First-principles data

zinc blende Si0.5Ge0.5 in F-43m, cubic, vacant Si site adjacent to H at an interstitial site, ordered alloy, total magnetic moment 2 μB for q = -1 and 1 μB for q = -2 / r2SCAN + one-dimensional multiphonon theory with HSE06 coupling (remark: the spin is unsure; such values missed their lab check badly, and real capture can be far faster) / direct multiphonon capture cross-section at 300 K (electron capture at charge -1): 2.1e-16 cm²
α-quartz SiO2 in P3221, trigonal, C atom occupying an O lattice site adjacent to a Ga atom occupying a Si lattice site, energetically preferred configuration in each charge state / DD-r2SCAN (remark: not checked against measurements) / relaxation volume (charge -1, Fermi level at the valence band top): 22.3 Å³ / relaxation volume (charge -1, Fermi level at the conduction band bottom): 1.6 Å³
one adsorbed Ir atom on an Pd(100) substrate / transition-state theory on PBEsol (remark: the same calculation in r2SCAN+rVV10 missed its lab check on barriers; the prefactor is assumed, and may be tenfold off) / rate per path of exchange with a surface atom (25 °C): 3.7e+06 s⁻¹ / rate per path of exchange with a surface atom (100 °C): 5.5e+07 s⁻¹ / rate per path of exchange with a surface atom (250 °C): 1.2e+09 s⁻¹ / rate per path of exchange with a surface atom (400 °C): 6.7e+09 s⁻¹
monoclinic HfO2, Ba atom occupying a Hf lattice site adjacent to H at an interstitial site, M_tot = 0 μ_B at q = +1, M_tot = 1 μ_B at q = 0 / r2SCAN meta-GGA (remark: one charge is never the lowest (negative U)) / mass-weighted displacement ΔQ between the charge states (+1/0): 5.03 amu^½ Å / largest displacement of an atom between the charge states (+1/0): 0.47 Å
cubic SrTiO3 in Pm-3m, As on O's site / r2SCAN with HSE06 band edges (remark: an unsure finite-size correction; a charge may not be stable; the host's gap is unsure; this method missed its lab check) / transition level above valence band (+7/+6): 0.66 eV / transition level below conduction band (+7/+6): 2.67 eV
the aqueous equilibrium [Cu(H2O)6]²⁺ + C4H5NO4²⁻ ⇌ [Cu(C4H5NO4)(H2O)2] + 4 H2O, ligand, in any protonation state: L-aspartate / ωB97M-V/SMD//B3LYP-D4 with 12 explicit outer waters (remark: this method missed its lab check; the method's mean absolute error on like measurements is 2.5 log units) / log10 of the binding constant at 25 °C: 14.4 / standard Gibbs energy of reaction at 25 °C: -82.2 kJ/mol
wurtzite AlN in P63mc, B on Al's site next to interstitial N, charge +3, Cs symmetry, local vibrational mode: the 2nd highest of 5 / PBEsol at r2SCAN's lattice (remark: the structure may be metastable in r2SCAN) / harmonic wavenumber: 1200 cm-1
Lu-doped wurtzite GaN with Lu on 33.3% of cation sites, ε = -3% (biaxial), (0001) film, Ga32Lu16N48 SQS supercell, collective wurtzite-to-wurtzite inversion via the layered-hexagonal geometry / HSE06 on r2SCAN+rVV10 geometries (remark: not checked against measurements) / switching barrier: 474.4 meV per formula unit
amorphous In-Ga-O with In:Ga = 2:1, O atom (neighbours In at 2.05 Å (which has 6 O), In at 2.08 Å (6 O), In at 2.10 Å (6 O)), defect-free, melt-quenched sample 2, broadened by 1 eV, energy scale aligned to the experimental peak of ZnO / r2SCAN with half a core hole (remark: such values missed their lab check; a learned potential made the glass) / onset of the O K-edge absorption (where the cross-section reaches 0.25 Mb): 531.15 eV / centroid of the O K-edge absorption (over 528 to 548 eV): 538.69 eV / peak energy of the O K-edge absorption (1st of 3 peaks): 532.7 eV / peak energy of the O K-edge absorption (2nd of 3 peaks): 536.2 eV / peak energy of the O K-edge absorption (3rd of 3 peaks): 538.2 eV
reaction Ru(tmm)(CO)2* → Ru(CO)2* + tmm* on Al/Ru-terminated RuAl(110), tmm: trimethylenemethane / r2SCAN+rVV10//rev-vdW-DF2 (remark: the same calculation in rev-vdW-DF2 missed its lab check; the slab's lower magnetic state isn't used) / activation barrier from the adsorbed reactant: 0.72 eV
otherwise H-terminated Si(110), band of the symmetric Ge-H stretch of GeH3 bonded to Si (mixed with the symmetric Ge-H stretch of GeH3 bonded to Ge; one mode per cell) at the reacting site after the step Ge2H6(g) → GeH3* + GeH3* (at two bonded surface atoms (bare Si and bare Ge)), simulation cell of 1.3 nm² / DFT (PBEsol) (remark: the product may have lower forms) / harmonic wavenumber: 2047 cm-1
S diffusion along the coincidence interface of Rh(111) with N-terminated TiN(111), matched at 16:13 surface cells, rotated by 13.9°, TiN strained by -0.4% and -0.4% / r2SCAN meta-GGA (remark: this method missed its lab check; an idealized interface) / migration barrier of the pair of substitutional S and a vacancy on Rh sites (along [-101]): 1.33 eV / migration barrier of the pair of substitutional S and a vacancy on Rh sites (along [1-21]): 1.33 eV
O vacancy with added S near the interface of amorphous Al2O3 on β-Ga2O3(-201), 1.1 Å into the a-Al2O3 from interface 1 / HISS (remark: one site in one model; a metastable level in HSE06; the passivant doesn't stay bonded at the defect; includes a wider rearrangement of the stack; the same calculation in HSE06 missed its lab check) / transition level above valence band of β-Ga2O3 (+5/+4): 1.51 eV / transition level above valence band of β-Ga2O3 (+4/+3): 3.52 eV
doubly H-occupied O vacancy in low-density a-InGaZnO4, ρ = 4.75 g cm⁻³, EF = EC, with ½O2 and ½H2 as reference states / HISS (remark: a learned potential made the glass; not checked against measurements) / standard deviation over sites of the formation energy (charge 0): 0.49 eV
layered hexagonal phase of AlN containing zinc at 16.7% and zirconium at 16.7% of the cation sites, constrained to stay flat, lattice-matched in plane to wurtzite (0001), biaxially strained by +2%, one SQS supercell (Al32Zn8Zr8N48) / HSE06 on r2SCAN+rVV10 geometries (remark: this method missed its lab check) / computed band gap (counting any defect levels): 1.7 eV
ordered Hf0.5Zr0.5O2 in Pc, monoclinic, N atom occupying an O lattice site adjacent to an Y atom occupying a Zr lattice site, polar orthorhombic phase, Hf and Zr in alternate (001) planes, charge +2, at a 3-fold site of O, C1 symmetry, local vibrational mode: the only one / r2SCAN meta-GGA (remark: its lab check passed, but had no case like this; the structure may be metastable in r2SCAN) / isotope shift of the harmonic wavenumber (¹⁵N in place of ¹⁴N at the defect's N): -20.5 cm-1